Computed values

| Compound | Symmetry | System | Theory | Remark | Result |
|---|---|---|---|---|---|
| Ca₂Co₂SiN | Immm | - | MACE-MPA-0 (machine-learned potential) | - | shear modulus (Hill average) 26.98 GPa; Young's modulus (Hill average) 72.17 GPa; Poisson's ratio (Hill average) 0.337; longitudinal speed of sound in a polycrystal 5.186 km/s; transverse speed of sound in a polycrystal 2.570 km/s; elastic Debye temperature 338.9 K |
| Sc₄Ag₂HgAl | R3̄m | on the lattice of Sc4Ag2ZnAl | HSE06 | doubtful: differences from other cells or methods may come from unequal k-meshes, smearings or other settings | shear modulus (Hill average) 38.37 GPa; Young's modulus (Hill average) 101.6 GPa; elastic constant C11 169.0 GPa; elastic constant C12 68.40 GPa; elastic constant C13 50.83 GPa; elastic constant C33 189.0 GPa |
| Zr₄MoN₄ | I4/m | - | PET-OMAD-S (machine-learned potential) | - | shear modulus (Hill average) 116.3 GPa; Young's modulus (Hill average) 296.1 GPa; elastic constant C11 377.7 GPa; elastic constant C12 184.3 GPa; elastic constant C13 87.22 GPa; elastic constant C33 484.5 GPa |
| Cs₃SO₄F | I4/mcm | - | SevenNet-0 (machine-learned potential) | - | shear modulus (Hill average) 9.36 GPa; Young's modulus (Hill average) 24.64 GPa; elastic constant C11 31.45 GPa; elastic constant C12 16.80 GPa; elastic constant C13 16.84 GPa; elastic constant C33 38.98 GPa |
| Al₆Sb₅As | Cm | - | PET-MAD-S 1.6 (machine-learned potential) | - | shear modulus (Hill average) 28.84 GPa; Young's modulus (Hill average) 73.25 GPa; Poisson's ratio (Hill average) 0.270; Vickers hardness (empirical estimate) 4.355 GPa; longitudinal speed of sound in a polycrystal 4.708 km/s; transverse speed of sound in a polycrystal 2.643 km/s |
| TaNbO₄ | Pmn2₁ | - | MACE-MPA-0 (machine-learned potential) | - | shear modulus (Hill average) 68.51 GPa; Young's modulus (Hill average) 185.8 GPa; Poisson's ratio (Hill average) 0.356; longitudinal speed of sound in a polycrystal 6.309 km/s; transverse speed of sound in a polycrystal 2.985 km/s; elastic Debye temperature 434.9 K |
| VCrB₄ | Pmma | on the lattice of VWB4 | MACE-MPA-0 (machine-learned potential) | - | shear modulus (Hill average) 169.7 GPa; Young's modulus (Hill average) 394.0 GPa; Poisson's ratio (Hill average) 0.161; longitudinal speed of sound in a polycrystal 9.291 km/s; transverse speed of sound in a polycrystal 5.905 km/s; elastic Debye temperature 954.2 K |
| BaAg2ZnPb | Imm2 | - | PET-MAD-S 1.6 (machine-learned potential) | - | shear modulus (Hill average) 16.33 GPa; Young's modulus (Hill average) 43.57 GPa; Poisson's ratio (Hill average) 0.334; longitudinal speed of sound in a polycrystal 2.860 km/s; transverse speed of sound in a polycrystal 1.428 km/s; elastic Debye temperature 161.1 K |
| Hg2Be2SeTe3 | P3m1 | - | PET-OMat-S (machine-learned potential) | - | shear modulus (Hill average) 19.90 GPa; Young's modulus (Hill average) 51.74 GPa; elastic constant C11 61.97 GPa; elastic constant C12 27.17 GPa; elastic constant C13 30.92 GPa; elastic constant C33 95.86 GPa |
| CsHBr₂ | I4/mcm | - | r2SCAN | - | shear modulus (Hill average) 4.92 GPa; Young's modulus (Hill average) 12.85 GPa; elastic constant C11 17.73 GPa; elastic constant C12 10.17 GPa; elastic constant C13 7.80 GPa |
| EuI3O9 | P21/c | - | PBEsol | - | shear modulus (Hill average) 26.33 GPa; Young's modulus (Hill average) 65.87 GPa; largest spin moment on one atom 6.078 μB; Poisson's ratio (Hill average) 0.251; longitudinal speed of sound in a polycrystal 3.646 km/s; transverse speed of sound in a polycrystal 2.103 km/s |
| Ca₅PdCu₄ | P4/mmm | - | PET-OMAD-S (machine-learned potential) | - | shear modulus (Hill average) 21.32 GPa; Young's modulus (Hill average) 55.25 GPa; elastic constant C11 68.07 GPa; elastic constant C12 34.34 GPa; elastic constant C13 33.52 GPa; elastic constant C33 66.96 GPa |
| Sr4Ca2SnGeS8 | C2/m | - | PET-OMat-S (machine-learned potential) | - | shear modulus (Hill average) 32.97 GPa; Young's modulus (Hill average) 81.82 GPa; Poisson's ratio (Hill average) 0.241; longitudinal speed of sound in a polycrystal 5.204 km/s; transverse speed of sound in a polycrystal 3.042 km/s; elastic Debye temperature 340.8 K |
| Nb₂RhCu₃Al₂ | P3m1 | - | PET-OMat-S (machine-learned potential) | - | shear modulus (Hill average) 67.78 GPa; Young's modulus (Hill average) 177.2 GPa; elastic constant C11 239.4 GPa; elastic constant C12 115.4 GPa; elastic constant C13 95.30 GPa; elastic constant C33 290.1 GPa |
| NbAs₂ | C2/m | started as C2/m | r2SCAN | - | shear modulus (Hill average) 97.13 GPa; Young's modulus (Hill average) 235.0 GPa; Poisson's ratio (Hill average) 0.210; longitudinal speed of sound in a polycrystal 5.985 km/s; transverse speed of sound in a polycrystal 3.626 km/s; elastic Debye temperature 453.7 K |
| HfPdAu₆ | C2/m | C2/m order with 83% unlike pairs | MACE-MPA-0 (machine-learned potential) | - | shear modulus (Hill average) 31.10 GPa; Young's modulus (Hill average) 87.15 GPa; highest zone-centre vibration of the computed cell 143.9 cm⁻¹; energy relative to the C2/m order with 50% unlike pairs 14.03 meV/atom; Poisson's ratio (Hill average) 0.401; longitudinal speed of sound in a polycrystal 3.322 km/s |